DFT results

a 6-layer stack of BN in Ab Bc Ca Ab Ca Bc stacking (registry given bottom first, anions in caps) was studied in rev-vdW-DF2 with spin-orbit coupling (remark: not checked against measurements), where its share of the valence band maximum on layer 6 from the bottom equals 0.00 %, its conduction band minimum relative to the vacuum above (at M) equals -1.945 eV, its share of the conduction band minimum on layer 1 from the bottom equals 2 %, its share of the conduction band minimum on layer 2 from the bottom equals 9 %, its share of the conduction band minimum on layer 3 from the bottom equals 21 % and its share of the conduction band minimum on layer 4 from the bottom equals 50 %.